Calculated properties

When Ag2O3 (silver sesquioxide) (Fdd2) is calculated with SevenNet-l3i5 (machine-learned potential), the ΔH_f is 0.07 eV per atom. When it is measured, the formation enthalpy is 33.9 kJ/mol, or 0.0703 eV/atom (298 K).
We ran DFT-r2SCAN on the (100) surface of Ba2PdO3 (Immm) (5.8 Å film) and found that its WF is 2.91 eV.
When Se substituting for Cl in matlockite-type SrFCl (P4/nmm) (1 in 8) is calculated with DFT-r2SCAN, the cell length a is 4.140 Å, the cell parameter along the c axis is 7.065 Å, the average distance from the dopant site to its 13 nearest neighbors is 3.310 Å and the relative change in mean atomic volume is 1.822 %.
When the (11-20) surface of Al2PSb (R3m) (4.1 Å film) is calculated with WC (remark: doubtful: it includes the strain energy of another functional's geometry), the surface energy σ is 0.58 J/m2.